First-principles data

Compound, Space group, Theory, Shear modulus [GPa], Young's modulus [GPa]
Ti3CuC2 MAX phase, -, DFT (PBEsol), 45, 123
Ga2Hf5N3, R-3m, r2SCAN meta-GGA, 122, 300